Calculations on Al4CuPtNa2Ge2 (space group I4/mmm, #139) with r2SCAN, quasi-harmonic to first order yield an average linear CTE at 300 K (r2SCAN) of 18.4 ppm/K, a r2SCAN-calculated mean Grüneisen constant at 300 K of 1.40 and a r2SCAN thermal pressure coefficient at 300 K of 2.99 MPa/K.
With r2SCAN+rVV10, quasi-harmonic to first order, we obtain for Ta8W intermetallic (space group I4/mmm, #139) an average linear CTE at 300 K (r2SCAN) of 6.2 ppm/K, a r²SCAN mean coefficient of linear thermal expansion (CLTE) between 300 and 1000 K of 6.4 ppm/K, a r2SCAN-calculated mean Grüneisen constant at 300 K of 1.68 and a r2SCAN thermal pressure coefficient at 300 K of 3.94 MPa/K.
With r2SCAN, quasi-harmonic to first order, we obtain for GdAsO4 (space group I41/amd, #141) an average linear CTE at 300 K (r2SCAN) of 3.6 ppm/K, a r²SCAN mean coefficient of linear thermal expansion (CLTE) between 300 and 1000 K of 4.5 ppm/K, a r2SCAN-calculated mean Grüneisen constant at 300 K of 0.61 and a r2SCAN thermal pressure coefficient at 300 K of 1.38 MPa/K.
With r2SCAN, quasi-harmonic to first order, we obtain for YZrAs2 (yttrium zirconium arsenide) (space group R-3m, #166) an average linear CTE at 300 K (r2SCAN) of 9.6 ppm/K, a r²SCAN mean coefficient of linear thermal expansion (CLTE) between 300 and 1000 K of 10.1 ppm/K, a r2SCAN-calculated mean Grüneisen constant at 300 K of 1.64 and a r2SCAN thermal pressure coefficient at 300 K of 2.92 MPa/K.
Calculations on PbInNb12Si4C6 (space group P-6, #174) with r2SCAN, quasi-harmonic to first order yield an average linear CTE at 300 K (r2SCAN) of 6.6 ppm/K, a r²SCAN mean coefficient of linear thermal expansion (CLTE) between 300 and 1000 K of 7.5 ppm/K, a r2SCAN-calculated mean Grüneisen constant at 300 K of 1.57 and a r2SCAN thermal pressure coefficient at 300 K of 3.70 MPa/K.
With r2SCAN, quasi-harmonic to first order, we obtain for CsPaO3 (cesium protactinium oxide) (space group Pm-3m, #221) an average linear CTE at 300 K (r2SCAN) of 8.8 ppm/K, a r²SCAN mean coefficient of linear thermal expansion (CLTE) between 300 and 1000 K of 9.5 ppm/K, a r2SCAN-calculated mean Grüneisen constant at 300 K of 1.75 and a r2SCAN thermal pressure coefficient at 300 K of 3.67 MPa/K.
With r2SCAN, quasi-harmonic to first order, we obtain for Mg8WO32S7 (space group Cmm2, #35) an average linear CTE at 300 K (r2SCAN) of 13.9 ppm/K, a r²SCAN mean coefficient of linear thermal expansion (CLTE) between 300 and 1000 K of 15.7 ppm/K, a r2SCAN-calculated mean Grüneisen constant at 300 K of 1.14 and a r2SCAN thermal pressure coefficient at 300 K of 2.66 MPa/K.
With r2SCAN, quasi-harmonic to first order, we obtain for TaCu5Nd2Ba4O14 (space group P4/mbm, #127) an average linear CTE at 300 K (r2SCAN) of 12.6 ppm/K, a r²SCAN mean coefficient of linear thermal expansion (CLTE) between 300 and 1000 K of 14.0 ppm/K, a r2SCAN-calculated mean Grüneisen constant at 300 K of 1.58 and a r2SCAN thermal pressure coefficient at 300 K of 3.88 MPa/K.
With r2SCAN, quasi-harmonic to first order, we obtain for InSi18As6 (space group P-31m, #162) an average linear CTE at 300 K (r2SCAN) of 11.4 ppm/K, a r2SCAN-calculated mean Grüneisen constant at 300 K of 0.57, a r2SCAN thermal pressure coefficient at 300 K of 0.87 MPa/K, a r2SCAN lattice thermal expansion coefficient (1/a)(da/dT) at 300 K of 3.3 ppm/K, a linear thermal expansion coefficient along the b axis at 300 K (r2SCAN) of 3.3 ppm/K and a thermal expansion coefficient along the c axis at 300 K calculated with r2SCAN of 27.7 ppm/K.
With r2SCAN, quasi-harmonic to first order, we obtain for LaRuOsSi2 (lanthanum ruthenium osmium silicide) (space group I-4m2, #119) an average linear CTE at 300 K (r2SCAN) of 7.1 ppm/K, a r²SCAN mean coefficient of linear thermal expansion (CLTE) between 300 and 1000 K of 7.6 ppm/K, a r2SCAN-calculated mean Grüneisen constant at 300 K of 1.28, a r2SCAN thermal pressure coefficient at 300 K of 2.67 MPa/K, a r2SCAN lattice thermal expansion coefficient (1/a)(da/dT) at 300 K of 4.7 ppm/K and a linear thermal expansion coefficient along the b axis at 300 K (r2SCAN) of 4.7 ppm/K.
With r2SCAN+rVV10, quasi-harmonic to first order, we obtain for TiTlLi2CsO4 (space group Ima2, #46) an average linear CTE at 300 K (r2SCAN) of 16.5 ppm/K, a r²SCAN mean coefficient of linear thermal expansion (CLTE) between 300 and 1000 K of 18.3 ppm/K, a r2SCAN-calculated mean Grüneisen constant at 300 K of 0.99 and a r2SCAN thermal pressure coefficient at 300 K of 2.11 MPa/K.
With r2SCAN, quasi-harmonic to first order, we obtain for B33 NiTi an average linear CTE at 300 K (r2SCAN) of 9.9 ppm/K, a r²SCAN mean coefficient of linear thermal expansion (CLTE) between 300 and 1000 K of 10.6 ppm/K, a r2SCAN-calculated mean Grüneisen constant at 300 K of 1.66 and a r2SCAN thermal pressure coefficient at 300 K of 4.76 MPa/K. When NiTi (austenite (B2), Pm-3m) is measured, the linear thermal expansion coefficient is 10 10⁻⁶/K (near-equiatomic shape-memory alloy).
With r2SCAN, quasi-harmonic to first order, we obtain for Sr8NiFe6RhO24 (space group Pm-3m) an average linear CTE at 300 K (r2SCAN) of 13.8 ppm/K, a r²SCAN mean coefficient of linear thermal expansion (CLTE) between 300 and 1000 K of 15.4 ppm/K, a r2SCAN-calculated mean Grüneisen constant at 300 K of 2.11 and a r2SCAN thermal pressure coefficient at 300 K of 6.48 MPa/K.
With r2SCAN, quasi-harmonic to first order, we obtain for ReW2La2SrN9 (space group P3c1, #158) an average linear CTE at 300 K (r2SCAN) of 6.7 ppm/K, a r²SCAN mean coefficient of linear thermal expansion (CLTE) between 300 and 1000 K of 7.3 ppm/K, a r2SCAN-calculated mean Grüneisen constant at 300 K of 1.29 and a r2SCAN thermal pressure coefficient at 300 K of 3.14 MPa/K.
Calculations on normal spinel TiMg2O4 (space group Fd-3m, #227) with r2SCAN, quasi-harmonic to first order yield an average linear CTE at 300 K (r2SCAN) of 7.2 ppm/K, a r²SCAN mean coefficient of linear thermal expansion (CLTE) between 300 and 1000 K of 9.0 ppm/K, a r2SCAN-calculated mean Grüneisen constant at 300 K of 1.22 and a r2SCAN thermal pressure coefficient at 300 K of 3.48 MPa/K. Experimentally, it has a linear thermal expansion coefficient of 10.97 10⁻⁶/K (298 to 1273 K).
With r2SCAN, quasi-harmonic to first order, we obtain for TiTaAuN (titanium tantalum gold nitride) (space group P-3m1, #164) an average linear CTE at 300 K (r2SCAN) of 9.1 ppm/K, a r²SCAN mean coefficient of linear thermal expansion (CLTE) between 300 and 1000 K of 10.0 ppm/K, a r2SCAN-calculated mean Grüneisen constant at 300 K of 2.13, a r2SCAN thermal pressure coefficient at 300 K of 5.49 MPa/K, a r2SCAN lattice thermal expansion coefficient (1/a)(da/dT) at 300 K of 9.2 ppm/K and a linear thermal expansion coefficient along the b axis at 300 K (r2SCAN) of 9.2 ppm/K.